First-principles data

At the ωB97X-D3(BJ) level, the gas-phase protolysis Pt(MeCp)(CH3)3 + CH3C(O)OH → Pt(CH3C(O)O)(CH3)3 + MeCpH (MeCpH: 1-methylcyclopentadiene) shows an interatomic distance R(Pt-O) of the newly created bond in the first product of 2.21 Å, a Mayer bond order of the first product's new platinum–oxygen bond of 0.64, a Hirshfeld charge of Pt in the first product of 0.57 e, a H-C distance (new bond, second product) of 1.11 Å and a MBO(H–C) for the new bond in the second product of 0.92.